Calculated properties

SnPbSi₂Ge₄ (#82); GGA-PBEsol; energy of mixing from SnSi3Ge4 and SnPb3Ge4 in the I-42m structure: 6.677 meV/atom